DFT results

According to hybrid DFT (HSE06), CaCu₉Cd₂ (space group P4/mbm) (r2SCAN lattice parameters and atomic positions) has a resistivity–mean free path product for transport along a, constant-λ approximation of 10.3 ×10⁻¹⁶ Ω m², a (ρ₀λ)_c, constant mean free path of 12.7 ×10⁻¹⁶ Ω m² and a ρ·λ (constant-MFP model, with ρ taken as 3/Tr σ) of 11.0 ×10⁻¹⁶ Ω m².